Computed values

Compound & Symmetry & System & Functional & Shortest F–F distance [angstrom] \\
\hline
triclinic Rb$_2$I$_2$Cl$_{11}$F & P1 & middle pair & GGA-PBEsol & 4.341 \\